Hf substituting for Zr neighboring Hf substituting for Zr in monoclinic zirconium dioxide (P2_1/c) (charge 0, atom: Hf with 7 O at 2.04 to 2.25 Å, part of the defect) was studied in r2SCAN, where its ground-state partial charge on hafnium from Bader analysis equals 2.65 e.
Within r2SCAN on r2SCAN+rVV10 geometries, a surface Hf atom (bonded to 6 O, and to O of the adsorbate; 3.9 Å below the adsorbate-free surface's top heavy atom) beside intact adsorbed HCOOH on amorphous HfO2 with 6.7 F per nm² (coverage 0.84 per nm²) (remark: one small patch, and a learned potential made the glass; the surface is metastable, as it has a lower form; at best metastable, as a reacted form is lower; a bond of the surface opens) is found to have an initial-state Bader charge of Hf (no core hole) of 2.66 e and a final-state Bader charge of Hf, including the core-hole charge of 2.79 e.
A Hf atom (bonded to 4 Cl, and to N and O of the surface) of intact adsorbed HfCl4 on α-cristobalite-type SiO2(101) with a surface NH2 concentration of 4.9 × 10¹⁸ m⁻² (adsorbate coverage of 0.61 per nm²) was studied in r2SCAN on r2SCAN+rVV10 geometries (remark: one of several forms of this termination; the surface is metastable, as it has a lower form), where its initial-state Bader charge of Hf (no core hole) equals 2.42 e, its final-state Bader charge of Hf, including the core-hole charge equals 2.42 e and its increase in the adsorbate's Bader electron population with the core hole (an overestimate of the charge transfer) equals 0.21.
Hf substituting for Ir in tetragonal iridium dioxide (P4_2/mnm) was studied in r2SCAN, where its Bader charge on Hf equals 2.73 e, its μ(Hf) equals 0 Bohr magnetons, its Ω_rel equals 5.9 Å3 and its d_min(Hf-O) equals 2.03 Å.
Hf substituting for Zr in cubic zirconium mononitride (Fm-3m) was studied in r2SCAN, where its Bader charge on Hf equals 2.13 e, its μ(Hf) equals 0 Bohr magnetons, its Ω_rel equals -0.9 Å3 and its d_min(Hf-N) equals 2.26 Å.
Within r2SCAN, Ag on Hf's site in HfZrO4 (Pc) (polar orthorhombic phase, Hf and Zr in alternate (001) planes, charge -1) is found to have a Bader charge on a single Hf atom at 3.7 Å from the defect centre of 2.65 e.
Within r2SCAN, Hf substituting for Mo in amorphous MoN (averaged over the different sites) (remark: a learned potential made the glass) is found to have a Bader charge of Hf of 2.01 e, an atomic volume of Hf from Bader analysis of 11.2 Å3, a magnetic moment per Hf atom of 0 Bohr magnetons and a minimum interatomic distance to Hf of 2.08 Å.
A Hf atom (bonded to 6 O at 1.99 to 2.17 Å; 2.0 Å from the defect's centre; 3.1 Å into the monoclinic HfO2(010) from the electrode's outer plane) at an O vacancy (4.1 Å into the monoclinic HfO2(010) from the electrode's outer plane) in a stack of monoclinic HfO2(010) between TiN(001) electrodes with 7.5 more O per nm² was studied in r2SCAN (remark: one small model of the interface; includes a wider rearrangement of the stack; atoms move off their sites; the defect has rebonded away from its first site; a lower structure may be missing), where its ground-state atoms-in-molecules (AIM) charge on Hf equals 2.70 e and its number of screening electrons drawn onto the core-hole atom in states within roughly 1 eV of the Fermi energy equals 0.23.